Computed values

Crystal; Symmetry; Case; Theory; Remark; Surface energy [J/m2]
GaFeMn(10-10) surface; P6_3/mmc; -; r²SCAN; -; 1.75
Mg5GdSb4(10-12) surface; P-3m1; -; r²SCAN; -; 0.47
SnGaV4C2(0001) surface; P-6m2; -; r²SCAN; -; 1.25
C15b Laves phase Ni4MgCa(3 1 1) surface; -; -; r²SCAN; -; 1.47
Al2BeSiN4(1 1 0) surface; Pc; -; r²SCAN; may be polar; 2.38
Al3NiY10(11-22) surface; P6_3/mmc; -; r²SCAN; -; 1.19
Cs2TlYBr6; Fm-3m; (311) surface; r2SCAN+rVV10; perhaps lowered by a distortion; 0.21
MgZn3S4; P-43m; (110) surface; r2SCAN+rVV10; -; 0.70
Ta3ZrLaO11(1 1 2) surface; C2; -; r²SCAN; -; 1.32
BeY2CaO5(1 0 0) surface; Pna2_1; -; r²SCAN; may be polar; 1.75
Zn2Pt3Tb(10-12) surface; P6_3/mmc; -; r²SCAN; -; 1.46
MgMn2O4; I41/amd; (001) surface; r²SCAN; may be polar; 1.13
MgRbBr3(20-21) surface; P6_3/mmc; -; r2SCAN+rVV10; -; 0.25
Be2Ge2As3P(2 0 -1) surface; C2; -; r²SCAN; -; 1.02
wurtzite-derived MoZn3N4(2 3 0) surface; -; -; r²SCAN; -; 1.06
MgLa2O4(1 1 1) surface; Cmce; -; r²SCAN; -; 1.05